{"compound": "scandium titanium nitride Sc4TiN5", "space_group": "I4/mmm, #139", "system": "(110) face, 8.8 Å film", "method": "HSE", "remark": "doubtful", "work function Φ [eV]": 2.30}
{"compound": "scandium indium nitride ScIn2N3", "space_group": "P-3m1, #164", "method": "HISS", "computed band-gap energy [eV]": 2.99}